First-principles data

Ag(111) bonded to LiCl(001)
functional: r²SCAN+rVV10
metal–substrate distance: 3.12 Å

In(101) bonded to K-terminated KMgF$_{3}$(001)
functional: r²SCAN+rVV10
metal–substrate distance: 3.08 Å

Pb(111) bonded to LaOBr(001)
functional: r²SCAN+rVV10
metal–substrate distance: 3.58 Å

Pb(111) on MgO(001) (rock salt structure)
functional: r²SCAN+rVV10
metal–substrate distance: 3.22 Å

Pt(001) on SiO2(111) (α-cristobalite structure)
functional: r²SCAN+rVV10
metal–substrate distance: 2.85 Å

Re(0001) on SiO2(0001) (quartz structure)
functional: r²SCAN+rVV10
metal–substrate distance: 3.32 Å

Zn(0001) on SiO2(0001) (quartz structure)
functional: r²SCAN+rVV10
metal–substrate distance: 3.33 Å

Bi(0001) bonded to B$_{2}$O$_{3}$(01$\bar{1}$1)
functional: r²SCAN+rVV10
metal–substrate distance: 2.94 Å

Sb(0001) bonded to YOF(0001)
functional: r²SCAN+rVV10
metal–substrate distance: 2.95 Å

Au(111) bonded to quartz-structured SiO$_{2}$(0001)
functional: r²SCAN+rVV10
metal–substrate distance: 3.10 Å

monolayer GeSe on TiN(110)
functional: r²SCAN+rVV10
remark: the sheet didn't stay whole
interlayer spacing at the contact: 2.00 Å

In(101) on LaOCl(001) (matlockite structure)
functional: r²SCAN+rVV10
metal–substrate distance: 3.23 Å

Nb(110) bonded to LaScO$_{3}$(010)
functional: r²SCAN+rVV10
metal–substrate distance: 1.46 Å

monolayer SnS/Ti(10$\bar{1}$0)
functional: r²SCAN+rVV10
remark: the sheet didn't stay whole
interlayer spacing at the contact: 1.289 Å

Cd(0001) bonded to BeO(10$\bar{1}$0)
functional: r²SCAN+rVV10
metal–substrate distance: 2.98 Å

Co(0001) on SiO2(111) (α-cristobalite structure)
functional: r²SCAN+rVV10
metal–substrate distance: 2.54 Å

Bi(0001) on PbO(001) (litharge structure)
functional: r²SCAN+rVV10
metal–substrate distance: 3.03 Å

Tl(0001) bonded to SnO(001)
functional: r²SCAN+rVV10
metal–substrate distance: 3.10 Å

Pb(001) on LaOCl(001) (matlockite structure)
functional: r²SCAN+rVV10
metal–substrate distance: 3.34 Å

RuAl(110) bonded to quartz-structured SiO$_{2}$(0001)
functional: r²SCAN+rVV10
metal–substrate distance: 3.18 Å

Bi(0001) bonded to La$_{2}$O$_{3}$(0001)
functional: r²SCAN+rVV10
metal–substrate distance: 2.99 Å

Au(001) on KCl(001) (rock salt structure)
functional: r²SCAN+rVV10
metal–substrate distance: 2.95 Å

Pb(111) bonded to PbF$_{2}$(110)
functional: r²SCAN+rVV10
metal–substrate distance: 3.06 Å

monolayer InSe/Bi(01$\bar{1}$2)
functional: r²SCAN+rVV10
interlayer spacing at the contact: 3.39 Å